DFT results

[r2SCAN+rVV10] Pt(111)/AlF3(01-12) interface, fit 4 (remark: this method failed a lab check: work of separation): work of separation (WoS) = 0.360 J/m2
[r2SCAN] Y3Rh2Si3 in Cmcm, No. 63: bulk modulus K = 115 GPa
[r2SCAN+rVV10] cubic La2O3(110)/Ge(110) interface: work of separation (WoS) = 1.40 J/m2, shortest nearest-neighbor distance across the interface = 1.85 Å, interfacial dipole shift = -2.38 eV
[r2SCAN+rVV10] Ta(110)/InN(0001)A interface, fit 2 (remark: this method failed a lab check: work of separation): work of separation (WoS) = 4.19 J/m2
[HSE06 + SOC] junction between GaSb and Al0.6875Ga0.3125As0.4375Sb0.5625, coherently strained to (001)-oriented GaSb: barrier height for electrons going from GaSb to Al0.6875Ga0.3125As0.4375Sb0.5625 = 0.169 eV, barrier height for holes going from GaSb to Al0.6875Ga0.3125As0.4375Sb0.5625 = 0.427 eV, theoretical E_g(GaSb) = 0.589 eV, theoretical E_g(Al0.6875Ga0.3125As0.4375Sb0.5625) = 1.19 eV
[r2SCAN+rVV10] AlAs(110)/BaAu2P4(001) interface: shortest nearest-neighbor distance across the interface = 2.34 Å
[r2SCAN+rVV10 with HSE06 band edges] PbSe(100) on a Cu2MgSiS4(010) substrate: barrier height for holes going from PbSe to Cu2MgSiS4 = 0.917 eV, barrier height for electrons going from Cu2MgSiS4 to PbSe = -1.88 eV
[r2SCAN+rVV10 with HSE06 band edges] NiB(010)/ZnTe(110) contact (remark: this method failed a lab check: a barrier's change between two metals on one substrate): Schottky barrier Φ_n = 1.45 eV, Schottky barrier Φ_p = 0.580 eV